Task: estimate the DFT-r2SCAN result for AlGeSb (P-3m1).
Answer: heat of formation 0.0 eV per atom

Q: What does PET-OMat-S (machine-learned potential) give for L12 NbRh3?
A: The heat of formation is -0.5 eV per atom.

Q: What does DFT-PBEsol give for BaCaPBr (R3m)?
A: The heat of formation is -1.6 eV per atom.

Q: What does DFT-HSE06 give for Zr2AlSb3 (#115) (remark: doubtful: it includes the strain energy of another functional's geometry)?
A: The heat of formation is -0.7 eV per atom.

Q: What does DFT-r2SCAN give for ZrMoN2 (Amm2)?
A: The heat of formation is -1.1 eV per atom.

Q: What does DFT (LDA) give for NiCu3 (#221)?
A: The heat of formation is 0.0 eV per atom.

Q: What does AM05 give for AlB3N3P (#160)?
A: The heat of formation is -0.7 eV per atom.

Task: estimate the DFT (LDA) result for MgPtPdSi (F-43m).
Answer: heat of formation -0.7 eV per atom

Q: What does DFT-HSE06 give for Y6In2O (#225) (remark: doubtful: it includes the strain energy of another functional's geometry)?
A: The heat of formation is -1.0 eV per atom.

Q: What does DFT-HSE06 give for LaCu2InO4 (P-3m1)?
A: The heat of formation is -1.7 eV per atom.

Task: estimate the DFT-PBEsol result for RuIrGe2 (Pmc21).
Answer: heat of formation -0.3 eV per atom

Task: estimate the DFT (LDA) result for Hf5Hg (P4/mmm).
Answer: heat of formation -0.1 eV per atom

Task: estimate the vdW-DF3-opt1 result for Ir4P4TeSe3 (#146) (remark: doubtful: it includes the strain energy of another functional's geometry).
Answer: heat of formation -0.6 eV per atom

Task: estimate the OFR2 result for BeZn4SeTe4 (#160) (remark: doubtful: it includes the strain energy of another functional's geometry).
Answer: heat of formation -0.5 eV per atom

Task: estimate the DFT (LDA) result for Sc2AlN3 (P21/m) (remark: doubtful: it includes the strain energy of another functional's geometry).
Answer: heat of formation -2.0 eV per atom

Task: estimate the DFT-HSE06 result for Mg3SnTe4 (#121).
Answer: heat of formation -0.7 eV per atom